[HSE] diamond (carbon), point defect Se_C, charge -1, spin 1/2, about Cs symmetry, nucleus: C with 3 C at 1.51 to 1.52 Å and 1 Se at 1.87 Å, 1.87 Å from the atom with the most spin, the lower in isotropic coupling's size of 2 such (remark: this charge is never the stable one; probably depends on the cell's size): smallest-magnitude principal value of the ¹³C hyperfine tensor = 124 MHz, ¹³C hyperfine principal value A2 (intermediate in magnitude) = 124 MHz, ¹³C hyperfine tensor eigenvalue with the largest absolute value = 145 MHz, core-polarization contribution to the ¹³C isotropic hyperfine coupling constant = -5.81 MHz
[HSE] 3C-SiC (F-43m), Rh on Si's site, 3C polytype, charge -1, spin 1, about Cs symmetry, nucleus: C with 4 Si at 1.88 to 1.90 Å, 4.76 Å from the atom with the most spin, mean of 4 alike, the lower in isotropic coupling's size of 2 such (remark: the ground state is unsure): smallest-magnitude principal value of the ¹³C hyperfine tensor = 5.56 MHz, ¹³C hyperfine principal value A2 (intermediate in magnitude) = 5.56 MHz, ¹³C hyperfine tensor eigenvalue with the largest absolute value = 6.67 MHz, core-polarization contribution to the ¹³C isotropic hyperfine coupling constant = -0.12 MHz
[HSE] beta-Ga2O3 (C2/m), C on O's site next to Mg on Ga's site, charge 0, spin 1/2, on the O site with 3 Ga at a mean 1.91 Å and the Ga site with 6 O at a mean 2.00 Å, about C1 symmetry, nucleus: C with 1 O at 1.42 Å and 2 Ga at 1.93 to 2.02 Å, part of the defect and with the most spin: smallest-magnitude principal value of the ¹³C hyperfine tensor = 26.4 MHz, ¹³C hyperfine principal value A2 (intermediate in magnitude) = 31.5 MHz, ¹³C hyperfine tensor eigenvalue with the largest absolute value = 228 MHz, core-polarization contribution to the ¹³C isotropic hyperfine coupling constant = -76.5 MHz
[HSE] monoclinic zirconium(IV) oxide, C_O–Ta_Zr, charge 0, spin 1/2, on the O site with 4 Zr at a mean 2.21 Å, about C1 symmetry, nucleus: C with 1 Ta at 2.04 Å and 3 Zr at 2.25 to 2.35 Å, part of the defect and with the most spin (remark: this charge is never the stable one): smallest-magnitude principal value of the ¹³C hyperfine tensor = -26.2 MHz, ¹³C hyperfine principal value A2 (intermediate in magnitude) = -29.3 MHz, ¹³C hyperfine tensor eigenvalue with the largest absolute value = 144 MHz, core-polarization contribution to the ¹³C isotropic hyperfine coupling constant = -67.9 MHz